r2SCAN+rVV10 run on clean Ag(111) surface, surface Ag atom (bonded to 9 Ag, and to Ti of the adsorbate; level with the adsorbate-free surface's top heavy atom; one of 2 alike) beside the adsorbed product of the step TiCl4 → TiCl3* + Cl*, coverage 0.87 per nm² (remark: the product may have lower forms) finished: Ag-Ag bond length (min) = 2.85 angstrom, upper end of the Ag–Ag bond-length range = 2.92 angstrom, substrate–adsorbate bond distance d(Ag–Ti) = 3.27 angstrom